Calculated properties

According to HSE06 hybrid DFT, F occupying the oxygen site in a-InGaZnO4 cooled from the melt at 3 K/ps (E_F at CBM, vs. ½F2 and ½O2, original O-site coordination: 1 Zn (1.99 Å) + 2 In (2.03, 2.05 Å)) (remark: a learned potential made the glass; not checked against measurements; one site in one model) has an energy required to form the defect in charge state +1 of -1.00 eV.
At the optB88-vdW//rev-vdW-DF2 level, Ti(HI)NI2 adsorbed on N/Ti-terminated TiN(100) (remark: the same calculation in rev-vdW-DF2 missed its lab check; a bond is so stretched that an adsorbate may be little more than its pieces) shows an energy of formation from Ti(s), HI(g), NH3(g) and H2(g) of -5.53 eV.
According to optB88-vdW//rev-vdW-DF2, adsorbed CHCHC(CHC)CHCH on Ni(111) (remark: the same calculation in rev-vdW-DF2 missed its lab check) has a formation energy relative to CH4(g) and H2(g) of 7.76 eV.
According to RPBE//rev-vdW-DF2, adsorbed Ta(HCl)NCl2 on ε-TaN(10-11) (N termination) (remark: the same calculation in rev-vdW-DF2 missed its lab check; some starts fell apart, so it may be short-lived) has an energy of formation from Ta(s), HCl(g), NH3(g) and H2(g) of -4.04 eV.
According to r2SCAN+rVV10//rev-vdW-DF2, AlH2(N(CH3)3) adsorbed on Al-terminated RuAl(100) (remark: the same calculation in rev-vdW-DF2 missed its lab check) has an energy of formation from Al(s), CH4(g), NH3(g) and H2(g) of 1.49 eV.
According to r2SCAN meta-GGA, an O-vacancy defect near the Al2O3–In0.5Ga0.5As(001) (cation-terminated) interface (3.3 Å into the amorphous Al2O3 from interface 2, the lower cation-terminated (001) face of In0.5Ga0.5As against Al2O3, at a site bonded to 3 Al, Fermi level at the VBM of In0.5Ga0.5As, against O2 molecules) (remark: one site in one model; a nearby site is lower; a lower state of another sort isn't counted; a lower structure may be missing; not checked against measurements) has a formation energy of the +2 charge state of 5.09 eV.
At the RPBE//rev-vdW-DF2 level, adsorbed CH2C(C)CCCH on Ru(10-15) (remark: the same calculation in rev-vdW-DF2 missed its lab check) shows a formation energy relative to CH4(g) and H2(g) of 7.98 eV.
At the optB88-vdW//rev-vdW-DF2 level, Si2 adsorbed on the Al/Ni termination of NiAl(110) (remark: the same calculation in rev-vdW-DF2 missed its lab check) shows a formation energy relative to SiH4(g) and H2(g) of 0.05 eV.
At the optB88-vdW//rev-vdW-DF2 level, Mo(CO)(NO) adsorbed on Mo(321) (remark: the same calculation in rev-vdW-DF2 missed its lab check; some starts fell apart, so it may be short-lived) shows a formation energy E_f with respect to solid molybdenum and gaseous CH4, H2O, NH3 and H2 of 0.92 eV.
At the HSE06 hybrid DFT level, vacant O site in amorphous In–Ga–Zn oxide (In:Ga:Zn = 2:1:3) (O coordination 2 In + 1 Zn, mean of 5 sites, Fermi level at E_C, versus ½O2) (remark: a learned potential made the glass; not checked against measurements) shows an energy required to form the defect in charge state +2 of 3.11 eV.
According to RPBE//rev-vdW-DF2, SiH2Cl on the Ni/Si-terminated NiSi(111) surface at an initial Si adatom coverage of 2.6 nm⁻² (slab cell with a surface area of 1.16 nm²) (remark: the same calculation in rev-vdW-DF2 missed its lab check on clean surfaces) has a formation energy (gas-phase references: SiH4, HCl, H2) of -0.94 eV and a weakening of adsorption relative to the clean surface (positive if weaker) of 0.25 eV.
At the r2SCAN meta-GGA level, one F atom replacing one O atom in amorphous In-Zn oxide (In:Zn atomic ratio 1:1) (on a threefold O site with Zn (1.86, 1.88 Å) and In (2.07 Å) neighbors in the defect-free host, Fermi energy at the conduction band edge, with respect to ½F2 and ½O2) (remark: a learned potential made the glass; not checked against measurements; one site in one model; in a larger cell the conduction band may take its electrons) shows an energy required to form the defect in charge state -1 of 0.51 eV.
According to HSE06 hybrid DFT, a Si vacancy near the interface of SiO2 on Si(001) (model 3) (4.8 Å into the Si from interface 2, at a site bonded to 4 Si, Fermi level at the VBM of Si, against Si) (remark: one site in one model; a nearby site is lower; a lower state of another sort isn't counted; not converged with the cell's size; not checked against measurements) has a formation energy of the +1 charge state of 3.36 eV.
According to HISS, amorphous indium gallium zinc oxide (In:Ga:Zn = 10:1:1 in atomic ratio) with interstitial fluorine (site where it relaxes to a fluoride ion in the -1 charge state, d(F–In) = 2.19, 2.28, 2.32 Å, E_F = E_C, μ_F = ½E(F2)) (remark: a learned potential made the glass; not checked against measurements; one site in one model) has an energy required to form the defect in charge state -1 of -3.04 eV.
According to r2SCAN+rVV10//rev-vdW-DF2, Rh(CH3C(O)CHC(CH2)O)(acac) adsorbed on Rh(111) precovered with 2.5 I per nm² (1.57 nm² cell, acac: acetylacetonate) (remark: the same calculation in rev-vdW-DF2 missed its lab check on clean surfaces; the slab's lower magnetic state isn't used) has an energy of formation from Rh(s), CH4(g), H2O(g) and H2(g) of 9.82 eV and a weakening of adsorption relative to the clean surface (positive if weaker) of 0.31 eV.
At the r2SCAN+rVV10//rev-vdW-DF2 level, Co(cyclo[C(CHCH3)CHCHCHCH])(EtCp) adsorbed on Co(0001) (remark: the same calculation in rev-vdW-DF2 missed its lab check; its magnetic state may differ from rev-vdW-DF2's) shows an E_form (ref. Co(s), CH4(g), H2(g)) of 14.04 eV.
At the RPBE//rev-vdW-DF2 level, AlH(iPr-amd) adsorbed on Al-terminated θ-CuAl2(001) (iPr-amd: N,N'-diisopropylacetamidinate) (remark: the same calculation in rev-vdW-DF2 missed its lab check) shows an energy of formation from Al(s), CH4(g), NH3(g) and H2(g) of 8.19 eV.
According to r2SCAN meta-GGA, one F atom replacing one O atom in amorphous In-Zn oxide (In:Zn atomic ratio 1:3) (substituting for O that had Zn neighbors at 1.95, 1.99 and 2.04 Å and one In at 2.08 Å, Fermi energy at the conduction band edge, with respect to ½F2 and ½O2) (remark: a learned potential made the glass; not checked against measurements; one site in one model; may include the glass's own relaxation; the ion has left its site, so it's more like an interstitial near a neutral vacancy; in a larger cell the conduction band may take its electrons) has an energy required to form the defect in charge state -1 of 0.52 eV.
At the optB88-vdW//rev-vdW-DF2 level, Ti(CH3)/C49-TiSi2(021) (Si-terminated, a < c < b) (remark: the same calculation in rev-vdW-DF2 missed its lab check) shows an E_form (ref. Ti(s), CH4(g), H2(g)) of -0.34 eV.
According to r2SCAN meta-GGA, one F atom replacing one O atom in amorphous In-Ga oxide (In:Ga atomic ratio 3:1) (E_F at CBM, vs. ½F2 and ½O2, original O-site coordination: 1 Ga (1.82 Å) + 2 In (2.23, 2.24 Å)) (remark: a learned potential made the glass; not checked against measurements; one site in one model; in a larger cell the conduction band may take its electrons) has an energy required to form the defect in charge state -1 of 2.02 eV.
At the rev-vdW-DF2 level, Al(C2H5)3F adsorbed at the Al-terminated γ-TiAl(110) surface (remark: this method missed its lab check) shows an energy of formation from Al(s), CH4(g), HF(g) and H2(g) of 1.49 eV.
According to optB88-vdW//rev-vdW-DF2, cyclo[CCCHCHCH] adsorbed on Co/Si-terminated CoSi(100) precovered with 16.2 Si per nm² (slab cell with a surface area of 1.17 nm²) (remark: the same calculation in rev-vdW-DF2 missed its lab check on clean surfaces; the surface itself rearranges; the layer rearranges into a lower form than its reference; the layer is metastable) has a formation energy relative to CH4(g) and H2(g) of 4.80 eV and a weakening of adsorption relative to the clean surface (positive if weaker) of -1.46 eV.
According to RPBE//rev-vdW-DF2, Ni(cyclo[CCHCHCHCH])(CH2CHCH2) adsorbed on Si-terminated NiSi2(111) (remark: the same calculation in rev-vdW-DF2 missed its lab check) has an E_form (ref. Ni(s), CH4(g), H2(g)) of 10.13 eV.
At the HSE06 hybrid DFT level, H interstitial in amorphous In-Zn-O (In:Zn = 5:1) (mean over 4 sites with 3 In around the site, Fermi level at the conduction band minimum, against ½H2) (remark: a learned potential made the glass; not checked against measurements) shows a formation energy in charge state -1 (hydride configurations only for charge -1) of 1.54 eV.
According to r2SCAN meta-GGA, near-interfacial V_O in an amorphous HfO2/SiO2 bilayer, both layers amorphous (z = 0.3 Å into a-HfO2 (z = 0 at interface 1), bonding neighbors: 1 Hf, 1 Si, E_F = 0 at the a-HfO2 VBM, O2 molecules as chemical potential reference) (remark: one site in one model; not checked against measurements) has a formation energy of the +1 charge state of 4.01 eV and a formation energy of the 0 charge state of 5.67 eV.
At the optB88-vdW//rev-vdW-DF2 level, MoO2(NH)Cl* on the Mo/N-terminated β-Mo2N(001) surface (remark: the same calculation in rev-vdW-DF2 missed its lab check; the program warned about an electronic state) shows a formation energy E_f with respect to solid molybdenum and gaseous HCl, NH3, H2O and H2 of -4.93 eV.
At the optB88-vdW//rev-vdW-DF2 level, the cyclic adsorbate cyclo[C(CCH)CCHCHCH] on an Ir(211) slab (remark: the same calculation in rev-vdW-DF2 missed its lab check) shows a formation energy relative to CH4(g) and H2(g) of 6.65 eV.
According to DD-PBE0, amorphous indium gallium zinc oxide (In:Ga:Zn = 1:3:2 in atomic ratio) with interstitial fluorine (site where it relaxes to a fluoride ion in the -1 charge state, F coordinated to Ga (1.93 Å) and Zn (2.34 Å), Fermi level at the CBM, relative to ½F2) (remark: a learned potential made the glass; not checked against measurements; one site in one model) has an energy required to form the defect in charge state -1 of -4.10 eV.
At the HISS level, interstitial N2 in amorphous In-Ga-O (In:Ga = 1:2) (void-adjacent site where it sits as molecular N2 in charge state 0, neither N bonded to a metal, E_F at the CBM, relative to N2 gas) (remark: a learned potential made the glass; not checked against measurements; without dispersion; one site in one model) shows an energy required to form the defect in charge state 0 of 2.47 eV.
According to r2SCAN meta-GGA, interstitial O near the a-SiO2/a-InGaZnO4 interface (3.0 Å into the amorphous InGaZnO4 from interface 2, bonded to 1 In + 1 O at charge +1, bonded to 3 In at charge -2, Fermi level at the VBM of amorphous InGaZnO4, against O2 molecules) (remark: one site in one model; includes a wider rearrangement of the stack; not checked against measurements) has a formation energy of the +1 charge state of -0.17 eV and a formation energy of the 0 charge state of 0.31 eV.
At the r2SCAN+rVV10//rev-vdW-DF2 level, Si-terminated hexagonal MoSi2(10-11) with adsorbed CH3NH (remark: the same calculation in rev-vdW-DF2 missed its lab check) shows a formation energy (gas-phase references: CH4, NH3, H2) of -0.38 eV.
According to rev-vdW-DF2, CH2NCH adsorbed on the Hf/N termination of HfN(100) (remark: this method missed its lab check; the program warned about an electronic state) has a formation energy (gas-phase references: CH4, NH3, H2) of 2.58 eV.